Calculated properties

PBEsol on HSE06 geometries predicts that the As–N complex (As_Si–N_i) in silicon (Si) (charge +1, spin 1/2, about C1 symmetry, nucleus: Si with 1 N at 1.74 Å, 2 Si at 2.33 to 2.46 Å and 1 As at 2.40 Å, 2.98 Å from the atom with the most spin) (remark: this charge is never the stable one; the isotropic part lacks core polarization) has an isotropic ²⁹Si hyperfine parameter A_iso of -82.7 MHz and an A_dip(²⁹Si) (A∥ = A_iso + 2A_dip) of -0.88 MHz.